Computed values

TASK predicts that a Si dangling bond (backed by three N) with P in place of the Si near the interface of SiO2 on Si3N4 (model 2) (within non-crystalline Si₃N₄, 2.3 Å from interface no. 1) (remark: one site in one model; one charge is only metastable; the glass itself may hold the carrier; the same calculation in HSE06 missed its lab check) has a transition level above valence band of amorphous Si3N4 (+1/0) of -0.29 eV.
rev-vdW-DF2 gives Al(C₂H₅)I* → Al(C₂H₅)* + I* on θ-CuAl₂(101) (Al/Cu-terminated) a Al-I distance in the transition state (breaking bond) of 2.96 Å, a magnitude of the transition state's imaginary frequency (rigid slab) of 23 cm-1, a net Bader charge on the adsorbate in the transition state of 0.06 e and a zero-point correction to the forward barrier of -0.01 eV.
DFT-r2SCAN predicts that an O atom (bonded to 1 In, 1 Ga and 2 Zn; 2.86 Å from the defect) at an O vacancy holding two H (charge +2; as one H on metal and a hydroxyl; the missing O was bonded to 3 In and 1 Zn; nearest metals In at 2.0 Å, Zn at 2.3 Å, In at 2.4 Å, In at 2.8 Å and Zn at 2.8 Å) in amorphous indium gallium zinc oxide with an atomic ratio of In:Ga:Zn = 2:1:3 (remark: not checked against measurements; a learned potential made the glass; without the cell's charged background, about 0.2 eV higher per unit of positive charge; with the core hole its sign may differ) has an initial-state O 1s binding-energy shift (relative to its element's mean in the defect-free film) of 1.10 eV and an initial-state O 1s binding-energy shift (relative to the same atom without the defect) of 0.38 eV.
DFT-r2SCAN gives an O atom (bonded to 3 In and 1 Ga; 3.09 Å from the defect) (the higher in coupling of 2 such) at an O vacancy holding one H (charge +1; as H on metal; the missing O was bonded to 2 In and 1 Ga; nearest metals Ga at 1.9 Å, In at 2.1 Å, In at 2.7 Å, In at 3.3 Å and In at 3.5 Å) in amorphous In-Ga oxide (In:Ga = 2:1) (remark: such values missed their lab check; a learned potential made the glass) a quadrupole coupling C_Q of ¹⁷O of 2.61 MHz and a field-gradient asymmetry η of 0.67.
rev-vdW-DF2 gives an ordered monolayer of the carboxylic acid C13H26O2 (R-COOH → RCOO* + ½ H2, R = dodecyl) on adsorbate-free Pt(111) surface (1-molecule cell, 5 molecules/nm²) (remark: this kind of calculation missed its lab check; such tilts were far too large) a tilt of the tails from the surface normal of 33 degrees.
r²SCAN ΔSCF on r²SCAN+rVV10 geometries predicts that an N atom (bonded to 2 C and Hf, and to Ga of the surface) of intact adsorbed HfCp(NMe2)3 on clean surface of InGaZnO₄ in the amorphous phase (at a coverage of 0.86/nm²) (remark: not checked against measurements; one small patch, and a learned potential made the glass) has a core-level N 1s binding-energy shift (relative to N bonded to 2 C and Hf in gaseous HfCp(NMe2)3, a mean over 3 such atoms) of 1.25 eV, an initial-state part of the N 1s shift (relative to N bonded to 2 C and Hf in gaseous HfCp(NMe2)3, a mean over 3 such atoms) of 2.36 eV and a final-state (screening) part of the N 1s shift (relative to N bonded to 2 C and Hf in gaseous HfCp(NMe2)3, a mean over 3 such atoms) of -1.11 eV.
transition-state theory with Eckart tunneling on PBE0-D3(BJ)//ωB97X-D3(BJ) gives the gas-phase ligand-exchange reaction SiHCl₃ + Ga(CH₃)₃ → SiCl₃CH₃ + GaH(CH₃)₂ (remark: not checked against measurements) a log10 of the rate constant in cm³ molecule⁻¹ s⁻¹ (100 °C, high-pressure limit) of -27.3, a log10 of the rate constant in cm³ molecule⁻¹ s⁻¹ (200 °C, high-pressure limit) of -24.8, a log10 of the rate constant in cm³ molecule⁻¹ s⁻¹ (300 °C, high-pressure limit) of -23.1 and a log10 of the rate constant in cm³ molecule⁻¹ s⁻¹ (400 °C, high-pressure limit) of -21.9.
r²SCAN+rVV10//rev-vdW-DF2 predicts that Br/D0_23-ZrAl₃(110) (Al-terminated), with Br as atoms (A = 1.47 nm²) (remark: not checked against measurements) has a mean formation energy per adsorbate (9.5 per nm², against Br2(g)) of -1.90 eV and a mean formation energy per adsorbate (10.2 per nm², against Br2(g)) of -1.84 eV.